First-principles data

crystal & symmetry & case & method & remark & highest Γ-point phonon frequency [cm-1] \\
\hline
ordered CdS0.5Se0.5 & P-4m2 & - & Stillinger-Weber (force field) & without LO-TO splitting & 375 \\
Sn2S3Te & Pm & on the lattice of W2S3Te & rVV10 & without LO-TO splitting & 375 \\
In5P3AsSb & Cm & +0.75% biaxial strain in the (001) plane & r2SCAN meta-GGA & without LO-TO splitting & 320 \\
Ag2 Fr1 Rb1 Te2 & P-3m1 & at 4.5 GPa & HSE06 hybrid DFT & without LO-TO splitting & 159 \\
Co2 Fe1 Ni1 Zr8 & P422 & - & EAM (force field) & doubtful: it relaxed to a cell whose proportions differ from the given one's by over 8%; without LO-TO splitting & 266 \\
Be1 S2 Zn1 & Pmc21 & - & GGA-PBEsol & without LO-TO splitting & 582 \\
Cl1 Cs1 F6 & R-3 & -0.8% biaxial strain in the (0001) plane & r2SCAN+D3(BJ)-ATM & without LO-TO splitting & 577 \\
cobalt distannide & I4/mcm & -3% uniaxial strain along [110] & CHGNet 0.3.0 (machine-learned potential) & without LO-TO splitting & 134 \\
antiperovskite Sr3PbO & - & +2% biaxial strain in the (110) plane & PET-OMAD-S (machine-learned potential) & without LO-TO splitting & 237 \\
Ge1 Ti1 & Imm2 & on the lattice of SnGe & GGA-PBEsol & without LO-TO splitting & 326 \\
Sr2ZnGa3 & Pmm2 & - & PET-OMAD-S (machine-learned potential) & without LO-TO splitting & 213 \\
Au2 Ge1 S1 Te2 & P3m1 & - & GGA-PBEsol & without LO-TO splitting & 190 \\
Na4GaI5 & I4/m & - & GGA-PBEsol & without LO-TO splitting & 137 \\
Au2 Ba1 & P6/mmm & - & PET-OMAD-S (machine-learned potential) & without LO-TO splitting & 113 \\
F6 Pb1 W1 & R-3 & - & vdW-DF & without LO-TO splitting & 531 \\
LuTaS4 & P2/c & - & HSE03 & without LO-TO splitting & 438 \\